We ran r2SCAN on monoclinic Zr2Zn2Sn (Cm, no. 8) (remark: the magnetic order is undecided) and found that its total magnetic moment per atom is 0.01 μ_B/atom.
When Ba2Zn5Mn2As2Te4Se2 (P-4m2) is calculated with r2SCAN+rVV10, the total magnetic moment per atom is 0.00 μ_B/atom.
When orthorhombic Zr10CoPd10Pb9Bi (Pmm2, no. 25) is calculated with r2SCAN (remark: the magnetic order is undecided), the total magnetic moment per atom is 0.06 μ_B/atom.
When rhombohedral BaPd3Si5 (R3m, no. 160) is calculated with r2SCAN, the total magnetic moment per atom is 0.00 μ_B/atom.
When ZnAl2GeSe6 (P21212) is calculated with r2SCAN+rVV10, the total magnetic moment per atom is 0.00 μ_B/atom.
When cubic Ti3Sn (Pm-3n, no. 223) is calculated with r2SCAN, the total magnetic moment per atom is 0.89 μ_B/atom.
When Ni2Pd4Cu3 (C2/m) is calculated with r2SCAN, the total magnetic moment per atom is 0.26 μ_B/atom.
We ran r2SCAN on monoclinic RbN (P2_1/m, no. 11) (remark: the magnetic order is undecided) and found that its total magnetic moment per atom is 0.00 μ_B/atom.
We ran r2SCAN+U+rVV10 on tetragonal WSeF2 (P4/mbm, no. 127) and found that its total magnetic moment per atom is 0.00 μ_B/atom.
We ran r2SCAN+U on rhombohedral Ba4Ni2ScRuO12 (R3m, no. 160) and found that its total magnetic moment per atom is 0.00 μ_B/atom.
We ran r2SCAN on orthorhombic Ba3Ti2O7 (Fmm2, no. 42) and found that its total magnetic moment per atom is 0.00 μ_B/atom.
We ran r2SCAN+U+rVV10 on monoclinic Ni2PdSnO5 (P2_1, no. 4) (remark: the magnetic order is undecided) and found that its total magnetic moment per atom is 0.11 μ_B/atom.
When triclinic Li2Y2FeS5 (P-1, no. 2) is calculated with r2SCAN, the total magnetic moment per atom is 0.00 μ_B/atom.
We ran r2SCANh on monoclinic Ga2Te3 (Cc, no. 9) and found that its total magnetic moment per atom is 0.00 μ_B/atom.
When cubic Y3ScP4 (Pm-3m, no. 221) is calculated with r2SCAN, the total magnetic moment per atom is 0.00 μ_B/atom.
When orthorhombic Co3ZrO5 (Pca2_1, no. 29) is calculated with r2SCAN+U, the total magnetic moment per atom is 0.00 μ_B/atom.